Relaxed structures from a DFT study of C on Ge's site at the perfect screw dislocation in Ge (Fd-3m)

They can include metastable forms and reference structures, such as a clean host or a free molecule. Learned potentials proposed many of the starting structures, and made any amorphous part.

The defect in the dipole's cell (CGe575), relaxed in r2SCAN:
576
Lattice="21.2816 -19.7002 2.0054 20.7081 19.7002 -2.014 0 0 16.0607" pbc="T T T"
Ge 30.174 10.247 -1.006
Ge 27.841 9.469 -0.777
Ge 13.858 6.941 -0.673
Ge 13.855 9.411 -0.746
Ge 25.525 6.188 -0.564
Ge 16.185 10.214 -0.586
Ge 23.176 10.284 -0.568
Ge 25.486 13.586 -0.608
Ge 18.553 6.142 -0.489
Ge 20.869 6.983 -0.478
Ge 20.857 9.443 -0.523
Ge 16.187 12.671 -0.549
Ge 23.165 12.746 -0.515
Ge 18.498 13.508 -0.473
Ge 18.437 15.965 -0.356
Ge 18.588 3.684 -0.342
Ge 20.754 16.818 -0.323
Ge 20.709 19.273 -0.059
Ge 16.448 0.386 -0.031
Ge 40.801 0.397 -0.001
Ge 14.19 -0.47 0.051
Ge 5.835 0.471 0.085
Ge 30.086 0.497 0.283
Ge 25.803 -3.668 0.397
Ge 14.116 -2.935 0.375
Ge 5.713 2.92 0.374
Ge 36.069 3.614 0.396
Ge 28.143 -2.821 0.532
Ge 33.757 2.748 0.521
Ge 8.046 3.672 0.63
Ge 11.826 -6.296 0.747
Ge 11.836 -3.874 0.669
Ge 8.045 6.152 0.734
Ge 30.464 -6.966 0.874
Ge 31.354 6.963 0.874
Ge 31.36 9.426 0.949
Ge 10.358 9.425 1.013
Ge 9.472 -6.99 1.083
Ge 10.359 6.958 1.092
Ge 32.782 -6.171 1.238
Ge 29.004 6.257 1.205
Ge 12.694 10.2 1.24
Ge 32.79 -3.705 1.254
Ge 28.997 3.832 1.28
Ge 26.679 10.282 1.283
Ge 26.674 12.753 1.346
Ge 7.06 -2.776 1.439
Ge 12.751 2.807 1.404
Ge 15.043 6.129 1.39
Ge 17.358 9.405 1.439
Ge 24.35 9.469 1.422
Ge 15.013 13.482 1.448
Ge 15.067 3.663 1.546
Ge 22.043 6.168 1.537
Ge 17.369 6.947 1.491
Ge 24.36 7.008 1.455
Ge 19.676 10.245 1.483
Ge 19.667 12.704 1.528
Ge 21.98 13.545 1.518
Ge 4.744 -3.645 1.562
Ge 35.106 -2.95 1.583
Ge 26.713 2.911 1.584
Ge 10.753 -0.564 1.675
Ge 19.762 2.86 1.702
Ge 22.07 3.707 1.677
Ge 21.932 16.002 1.656
Ge 34.981 -0.5 1.873
Ge 26.641 0.448 1.914
Ge 17.541 -0.445 2.04
Ge 24.383 -0.402 1.994
Ge 2.285 0.434 1.986
Ge 12.97 0.377 1.964
Ge 19.846 0.405 1.983
Ge 37.297 0.367 1.983
Ge 6.971 -0.341 2.116
Ge 20.032 -16.848 2.271
Ge 22.339 -15.989 2.295
Ge 22.261 -3.699 2.297
Ge 17.599 -2.904 2.281
Ge 24.577 -2.847 2.335
Ge 22.318 -13.53 2.433
Ge 19.957 -7 2.44
Ge 15.29 -3.752 2.385
Ge 37.254 2.817 2.352
Ge 4.541 3.739 2.387
Ge 17.655 -12.77 2.474
Ge 24.633 -12.687 2.511
Ge 17.649 -10.307 2.527
Ge 24.634 -10.226 2.546
Ge 19.967 -9.462 2.484
Ge 15.302 -6.211 2.524
Ge 22.273 -6.157 2.451
Ge 15.335 -13.615 2.565
Ge 26.959 -6.924 2.625
Ge 10.623 -2.891 2.614
Ge 12.986 -9.499 2.734
Ge 26.951 -9.382 2.689
Ge 12.989 -7.047 2.741
Ge 29.323 -3.656 2.698
Ge 32.547 3.634 2.656
Ge 29.297 -6.128 2.82
Ge 9.199 3.01 2.765
Ge 32.547 6.104 2.8
Ge 30.108 0.578 2.928
Ge 9.101 0.599 3.049
Ge 30.176 10.261 3.015
Ge 33.981 -7.05 3.244
Ge 8.298 -6.133 3.162
Ge 30.2 2.989 3.209
Ge 11.548 6.12 3.172
Ge 8.31 -3.657 3.284
Ge 31.635 -2.9 3.321
Ge 11.551 3.649 3.316
Ge 27.851 7.005 3.279
Ge 13.863 9.404 3.302
Ge 27.848 9.468 3.268
Ge 13.87 6.941 3.366
Ge 16.19 10.215 3.433
Ge 23.171 10.276 3.446
Ge 25.482 13.573 3.396
Ge 18.544 6.134 3.524
Ge 25.526 6.194 3.459
Ge 20.862 6.977 3.533
Ge 20.851 9.437 3.49
Ge 16.181 12.673 3.466
Ge 23.162 12.737 3.498
Ge 18.495 13.516 3.545
Ge 36.28 -3.761 3.588
Ge 3.533 -2.841 3.628
Ge 16.257 2.836 3.62
Ge 25.547 3.736 3.588
Ge 38.584 -2.913 3.694
Ge 23.241 2.89 3.707
Ge 18.576 3.675 3.669
Ge 18.468 15.975 3.683
Ge 20.771 16.826 3.708
Ge 38.533 -0.456 3.933
Ge 27.977 -0.348 3.867
Ge 3.375 -0.396 3.984
Ge 21.01 -0.421 4.022
Ge 16.307 0.385 3.991
Ge 23.295 0.435 3.991
Ge 33.969 0.368 4.008
Ge 40.834 0.4 3.988
Ge 20.692 19.28 3.987
Ge 13.989 -0.483 4.1
Ge 5.633 0.458 4.067
Ge 23.518 -16.811 4.274
Ge 18.859 -16.032 4.316
Ge 18.777 -3.728 4.302
Ge 21.091 -2.876 4.276
Ge 31.76 -0.585 4.296
Ge 18.793 -6.187 4.441
Ge 25.756 -3.642 4.426
Ge 14.113 -2.933 4.388
Ge 5.71 2.922 4.391
Ge 36.068 3.643 4.425
Ge 18.832 -13.57 4.46
Ge 25.806 -13.504 4.521
Ge 21.149 -12.722 4.451
Ge 21.142 -10.26 4.495
Ge 23.461 -9.417 4.538
Ge 16.477 -7.029 4.518
Ge 23.457 -6.954 4.486
Ge 28.072 -2.78 4.546
Ge 14.167 -12.791 4.622
Ge 16.481 -9.49 4.551
Ge 25.778 -6.109 4.585
Ge 11.779 -3.687 4.644
Ge 33.75 2.796 4.568
Ge 28.127 -12.687 4.697
Ge 14.166 -10.334 4.691
Ge 28.129 -10.229 4.713
Ge 11.781 -6.167 4.748
Ge 7.99 3.862 4.686
Ge 8.001 6.282 4.766
Ge 30.467 -6.985 4.9
Ge 31.359 6.947 4.879
Ge 30.457 -9.445 4.969
Ge 10.364 9.435 5.031
Ge 31.358 9.414 4.958
Ge 9.466 -6.971 5.109
Ge 10.355 6.974 5.102
Ge 32.82 -6.292 5.235
Ge 29.047 6.14 5.239
Ge 32.832 -3.873 5.314
Ge 29.049 3.66 5.344
Ge 12.691 10.22 5.286
Ge 26.662 10.304 5.297
Ge 7.064 -2.818 5.422
Ge 15.042 6.115 5.424
Ge 24.345 9.467 5.438
Ge 26.658 12.763 5.366
Ge 12.763 2.769 5.455
Ge 17.37 6.941 5.51
Ge 24.351 7.007 5.472
Ge 17.36 9.401 5.457
Ge 19.679 10.244 5.5
Ge 19.669 12.706 5.543
Ge 15.016 13.485 5.468
Ge 21.986 13.549 5.533
Ge 4.741 -3.665 5.566
Ge 35.11 -2.938 5.595
Ge 26.715 2.915 5.604
Ge 15.076 3.642 5.577
Ge 22.035 6.17 5.55
Ge 9.068 0.553 5.693
Ge 19.754 2.86 5.713
Ge 22.062 3.712 5.687
Ge 21.939 16.01 5.685
Ge 35.189 -0.476 5.922
Ge 26.841 0.467 5.896
Ge 6.852 -0.388 5.982
Ge 17.536 -0.45 6.002
Ge 24.522 -0.392 6.005
Ge 19.821 0.404 5.97
Ge 37.445 0.377 6.004
Ge 12.853 0.331 6.13
Ge 2.285 0.435 6.056
Ge 20.046 -16.846 6.282
Ge 22.352 -15.995 6.306
Ge 22.263 -3.686 6.328
Ge 17.592 -2.906 6.282
Ge 22.327 -13.535 6.446
Ge 15.286 -3.758 6.4
Ge 24.581 -2.836 6.384
Ge 37.28 2.82 6.356
Ge 4.54 3.742 6.401
Ge 17.66 -12.755 6.494
Ge 24.642 -12.691 6.526
Ge 17.653 -10.295 6.545
Ge 19.971 -9.452 6.503
Ge 19.964 -6.992 6.46
Ge 15.302 -6.217 6.529
Ge 22.281 -6.147 6.469
Ge 15.341 -13.596 6.594
Ge 24.634 -10.232 6.561
Ge 26.955 -6.95 6.634
Ge 9.2 2.88 6.633
Ge 12.98 -9.498 6.717
Ge 26.96 -9.415 6.697
Ge 12.98 -7.037 6.704
Ge 29.281 -3.662 6.692
Ge 32.511 3.635 6.705
Ge 29.279 -6.132 6.832
Ge 10.624 -3.019 6.777
Ge 32.527 6.11 6.826
Ge 31.727 -0.624 6.94
Ge 30.174 10.247 7.025
Ge 10.724 -0.609 7.063
Ge 8.277 -6.129 7.187
Ge 11.528 6.123 7.183
Ge 33.976 -7.027 7.304
Ge 8.272 -3.659 7.33
Ge 31.626 -3.027 7.274
Ge 11.511 3.646 7.302
Ge 27.842 7.014 7.252
Ge 13.854 9.414 7.336
Ge 27.842 9.468 7.256
Ge 30.204 2.867 7.375
Ge 13.857 6.942 7.387
Ge 16.187 10.211 7.449
Ge 25.487 13.585 7.423
Ge 18.554 6.141 7.544
Ge 25.526 6.189 7.468
Ge 20.858 9.443 7.508
Ge 23.176 10.283 7.463
Ge 16.186 12.666 7.478
Ge 23.165 12.746 7.517
Ge 36.28 -3.759 7.592
Ge 3.551 -2.843 7.645
Ge 16.281 2.834 7.647
Ge 25.54 3.732 7.609
Ge 20.87 6.982 7.552
Ge 18.495 13.511 7.562
Ge 38.578 -2.909 7.719
Ge 23.231 2.89 7.714
Ge 18.589 3.683 7.689
Ge 18.429 15.968 7.718
Ge 20.748 16.821 7.733
Ge 33.852 0.32 7.873
Ge 38.53 -0.456 8.002
Ge 3.514 -0.392 8.01
Ge 20.984 -0.421 8.011
Ge 27.862 -0.403 8.031
Ge 16.448 0.386 7.999
Ge 23.287 0.433 7.956
Ge 40.811 0.405 8.033
Ge 20.709 19.279 7.979
Ge 14.19 -0.47 8.081
Ge 5.833 0.473 8.117
Ge 23.515 -16.806 8.302
Ge 18.875 -16.02 8.326
Ge 18.759 -3.723 8.314
Ge 21.066 -2.874 8.29
Ge 30.077 0.539 8.309
Ge 14.117 -2.936 8.403
Ge 5.714 2.924 8.405
Ge 36.076 3.624 8.425
Ge 18.843 -13.563 8.472
Ge 25.811 -13.499 8.547
Ge 21.157 -12.718 8.462
Ge 21.147 -10.259 8.508
Ge 16.467 -7.028 8.535
Ge 23.457 -6.957 8.502
Ge 18.783 -6.184 8.455
Ge 25.784 -3.658 8.46
Ge 33.764 2.754 8.548
Ge 14.15 -12.776 8.642
Ge 16.474 -9.489 8.568
Ge 23.465 -9.416 8.553
Ge 25.778 -6.12 8.598
Ge 28.123 -2.822 8.63
Ge 14.147 -10.307 8.705
Ge 11.836 -3.875 8.697
Ge 8.047 3.68 8.662
Ge 28.124 -12.66 8.764
Ge 28.128 -10.207 8.759
Ge 11.827 -6.296 8.777
Ge 8.048 6.162 8.766
Ge 30.466 -6.965 8.916
Ge 31.353 6.964 8.906
Ge 30.464 -9.431 8.986
Ge 10.361 9.44 9.048
Ge 31.36 9.427 8.98
Ge 9.473 -6.99 9.113
Ge 10.362 6.969 9.127
Ge 29.005 6.258 9.249
Ge 32.785 -6.171 9.266
Ge 28.998 3.832 9.332
Ge 12.673 10.27 9.308
Ge 26.68 10.282 9.315
Ge 12.753 2.806 9.437
Ge 15.047 6.122 9.432
Ge 26.675 12.752 9.377
Ge 32.788 -3.709 9.45
Ge 7.06 -2.776 9.469
Ge 17.371 6.948 9.524
Ge 24.36 7.008 9.487
Ge 17.361 9.407 9.474
Ge 24.351 9.468 9.453
Ge 19.679 10.245 9.515
Ge 15.01 13.479 9.469
Ge 21.979 13.545 9.55
Ge 4.745 -3.645 9.594
Ge 35.111 -2.944 9.603
Ge 26.712 2.911 9.619
Ge 15.07 3.657 9.583
Ge 22.044 6.167 9.568
Ge 19.665 12.703 9.561
Ge 10.754 -0.565 9.705
Ge 19.763 2.859 9.733
Ge 22.07 3.707 9.708
Ge 21.939 16.003 9.696
Ge 34.984 -0.495 9.903
Ge 26.641 0.446 9.944
Ge 24.38 -0.4 10.026
Ge 2.286 0.44 10.021
Ge 12.971 0.375 9.996
Ge 19.845 0.405 10.014
Ge 37.299 0.373 10.011
Ge 17.542 -0.449 10.069
Ge 6.972 -0.339 10.146
Ge 20.041 -16.839 10.303
Ge 22.347 -15.983 10.327
Ge 22.239 -3.699 10.334
Ge 17.598 -2.907 10.31
Ge 15.289 -3.753 10.414
Ge 24.545 -2.846 10.379
Ge 37.257 2.821 10.38
Ge 4.548 3.753 10.419
Ge 22.323 -13.524 10.464
Ge 17.658 -12.765 10.505
Ge 24.638 -12.681 10.542
Ge 19.967 -9.46 10.515
Ge 19.955 -7 10.47
Ge 22.27 -6.157 10.481
Ge 15.337 -13.608 10.596
Ge 17.649 -10.304 10.558
Ge 24.639 -10.22 10.578
Ge 15.302 -6.212 10.554
Ge 10.625 -2.892 10.644
Ge 26.957 -9.371 10.72
Ge 26.96 -6.915 10.653
Ge 32.551 3.629 10.684
Ge 12.986 -9.499 10.765
Ge 12.989 -7.047 10.771
Ge 29.431 -3.665 10.803
Ge 9.2 3.012 10.795
Ge 32.545 6.1 10.831
Ge 29.298 -6.121 10.861
Ge 30.12 0.524 10.957
Ge 30.177 10.261 11.046
Ge 9.102 0.601 11.078
Ge 8.299 -6.133 11.192
Ge 30.214 2.948 11.243
Ge 11.549 6.124 11.202
Ge 33.946 -6.947 11.33
Ge 8.313 -3.656 11.312
Ge 11.552 3.651 11.347
Ge 27.85 7.007 11.317
Ge 13.859 9.42 11.331
Ge 27.848 9.47 11.302
Ge 13.868 6.951 11.396
Ge 25.483 13.574 11.425
Ge 25.526 6.195 11.492
Ge 20.854 9.436 11.52
Ge 16.188 10.223 11.464
Ge 23.173 10.275 11.476
Ge 16.172 12.681 11.498
Ge 23.164 12.736 11.527
Ge 36.189 -3.777 11.643
Ge 16.262 2.826 11.65
Ge 25.546 3.737 11.621
Ge 18.547 6.134 11.555
Ge 20.864 6.976 11.563
Ge 18.489 13.515 11.576
Ge 31.833 -3.007 11.682
Ge 3.537 -2.839 11.662
Ge 23.24 2.891 11.739
Ge 18.576 3.674 11.7
Ge 18.451 15.974 11.715
Ge 20.761 16.825 11.737
Ge 38.515 -2.916 11.759
Ge 27.975 -0.364 11.895
Ge 38.515 -0.46 11.969
Ge 3.377 -0.394 12.016
Ge 16.309 0.378 12.021
Ge 23.292 0.437 12.022
Ge 33.972 0.374 12.039
Ge 40.821 0.395 12.023
Ge 20.688 19.278 12.018
Ge 13.99 -0.486 12.131
Ge 21.008 -0.421 12.054
Ge 5.635 0.462 12.097
Ge 23.523 -16.803 12.308
Ge 18.862 -16.03 12.346
Ge 18.768 -3.729 12.336
Ge 21.077 -2.877 12.312
Ge 25.75 -3.647 12.447
Ge 14.113 -2.935 12.419
Ge 31.783 -0.596 12.376
Ge 5.713 2.927 12.421
Ge 18.833 -13.569 12.49
Ge 21.15 -12.722 12.482
Ge 21.141 -10.26 12.525
Ge 16.476 -7.03 12.549
Ge 23.453 -6.956 12.515
Ge 18.791 -6.189 12.472
Ge 36.07 3.642 12.453
Ge 25.82 -13.485 12.553
Ge 16.48 -9.491 12.583
Ge 23.46 -9.418 12.568
Ge 25.771 -6.112 12.613
Ge 28.07 -2.795 12.568
Ge 33.758 2.799 12.595
Ge 14.165 -12.794 12.654
Ge 28.145 -12.653 12.728
Ge 14.164 -10.336 12.722
Ge 28.159 -10.183 12.745
Ge 11.78 -3.687 12.675
Ge 7.992 3.869 12.715
Ge 11.782 -6.168 12.779
Ge 8.005 6.292 12.794
Ge 30.519 -6.885 12.933
Ge 31.359 6.943 12.909
Ge 30.5 -9.373 13.001
Ge 31.357 9.412 12.989
Ge 9.467 -6.971 13.139
Ge 10.358 6.987 13.128
Ge 10.367 9.453 13.054
Ge 32.82 -5.903 13.278
Ge 29.049 6.128 13.269
Ge 12.674 10.29 13.278
Ge 26.661 10.308 13.328
C 32.836 -3.845 13.374
Ge 29.059 3.641 13.371
Ge 15.047 6.105 13.441
Ge 26.658 12.766 13.396
Ge 7.071 -2.817 13.45
Ge 12.764 2.767 13.484
Ge 17.369 6.942 13.538
Ge 24.35 7.008 13.503
Ge 17.361 9.404 13.485
Ge 24.345 9.468 13.469
Ge 19.681 10.243 13.527
Ge 15.011 13.492 13.507
Ge 4.751 -3.664 13.594
Ge 34.795 -3.079 13.59
Ge 26.719 2.912 13.633
Ge 15.078 3.635 13.602
Ge 22.035 6.171 13.582
Ge 19.67 12.703 13.57
Ge 21.987 13.548 13.56
Ge 9.07 0.555 13.72
Ge 19.754 2.86 13.744
Ge 22.061 3.713 13.719
Ge 21.949 16.008 13.702
Ge 35.115 -0.572 13.948
Ge 26.841 0.463 13.921
Ge 17.536 -0.452 14.034
Ge 6.855 -0.387 14.01
Ge 24.521 -0.394 14.034
Ge 37.389 0.312 14.035
Ge 19.821 0.404 14.002
Ge 2.282 0.433 14.086
Ge 12.854 0.33 14.16
Ge 20.039 -16.852 14.314
Ge 22.347 -15.998 14.338
Ge 17.59 -2.908 14.317
Ge 15.284 -3.759 14.433
Ge 22.259 -3.689 14.356
Ge 24.577 -2.84 14.406
Ge 37.247 2.776 14.386
Ge 4.539 3.74 14.431
Ge 22.325 -13.538 14.477
Ge 17.659 -12.757 14.524
Ge 19.97 -9.454 14.534
Ge 19.961 -6.993 14.491
Ge 22.278 -6.149 14.5
Ge 15.342 -13.598 14.625
Ge 24.641 -12.692 14.557
Ge 17.652 -10.297 14.576
Ge 24.634 -10.234 14.59
Ge 15.301 -6.218 14.561
Ge 12.979 -9.499 14.748
Ge 26.96 -9.417 14.727
Ge 12.979 -7.038 14.735
Ge 26.945 -6.955 14.662
Ge 29.338 -3.671 14.66
Ge 9.201 2.881 14.66
Ge 32.516 3.628 14.731
Ge 10.626 -3.019 14.808
Ge 29.262 -6.133 14.857
Ge 32.527 6.105 14.856
Ge 31.784 -3.138 15
Ge 31.75 -0.672 14.963
Ge 10.724 -0.608 15.093
Ge 8.278 -6.128 15.218
Ge 11.527 6.123 15.205
Ge 33.952 -6.928 15.29
Ge 11.511 3.647 15.327
Ge 27.841 7.015 15.275
Ge 8.274 -3.658 15.361
Ge 30.218 2.835 15.399
Ge 36.186 -3.761 15.582
Ge 25.541 3.731 15.636
Ge 38.519 -2.915 15.721
Ge 3.558 -2.844 15.667
Ge 16.28 2.834 15.676
Ge 23.231 2.89 15.743
Ge 33.846 0.311 15.906
Ge 38.517 -0.467 16.03
Ge 3.516 -0.395 16.037
Ge 20.985 -0.421 16.041
Ge 23.288 0.433 15.986
Ge 27.856 -0.398 16.057
Ge 23.512 -16.808 16.332
Ge 18.761 -3.723 16.347
Ge 21.071 -2.875 16.322
Ge 18.85 -16.05 16.357
Ge 18.83 -13.583 16.502
Ge 21.146 -12.732 16.492
Ge 21.142 -10.269 16.537
Ge 23.453 -6.963 16.532
Ge 18.782 -6.184 16.487
Ge 25.81 -13.502 16.577
Ge 16.474 -9.49 16.599
Ge 23.461 -9.424 16.581
Ge 16.467 -7.029 16.566
Ge 25.776 -6.128 16.628
Ge 14.15 -12.779 16.673
Ge 14.147 -10.309 16.735
Ge 28.123 -12.663 16.795
Ge 28.127 -10.21 16.79
Ge 30.462 -9.432 17.015
